Computed values

## Gd4Ga2O9 [P2_1/c, No. 14]
HSE06, on the structure from r²SCAN, of the electrons alone, at long wavelengths results
refractive index: 1.890
optical birefringence: 0.027

## triclinic La2W2O9
r²SCAN, of the electrons alone, at long wavelengths results
refractive index: 2.131
optical birefringence: 0.173

## thorite (thorium orthosilicate)
HSE06, of the electrons alone, at long wavelengths results
refractive index: 1.832
optical birefringence: 0.061
expt.: refractive index 1.8 (thorite, at 589 nm, anisotropic crystal)